First-principles data

## InTe [R3m], 2D sheet, 2 ML
vdW-DF results
ionisation energy: 5.19 eV

## MoSi [P213], (001) surface plane, 7.3 Å thick
PBEsol results
workfunction: 4.26 eV

## MgO2Zn [P-4m2], gallium-for-zinc substitution (Ga(Zn)), doped with 25% gallium
r2SCAN results
computed largest Eg near the Fermi energy: 2.094 eV
computed HOMO-LUMO energy gap ΔEHL: 0.000 eV
measured: Mg0.5Zn0.5O (alloy): band gap 4.5 eV (film)

## rocksalt AsLa, (110) surface plane, 19.7 Å thick
r2SCAN results
surface energy σ: 1.22 J/m^2

## AlGa6InN8 [P-42m], carbon-for-nitrogen substitution (C(N)) (next to 3 Ga and 1 In), doped with 12.5% carbon
PBEsol results
computed largest Eg near the Fermi energy: 1.222 eV
computed HOMO-LUMO energy gap ΔEHL: 0.000 eV

## Ge2Si2TiZr [C2], (100) surface plane, 8.7 Å thick
r2SCAN results
density of states within about 0.2 eV of the Fermi energy: 0.416 states/eV per atom

## TaWMo2S8 [P3m1], neutral S vacancy (site 2 of 8), 36-atom cell, from the pure elements
SevenNet-0 (machine-learned potential) results
remark: doubtful: it includes the strain energy of another functional's geometry
formation enthalpy: 2.54 eV

## Ba4GeIn2Mg2Si3 [Fmm2]
PET-MAD-S 1.6 (machine-learned potential) results
bulk modulus B0: 40 GPa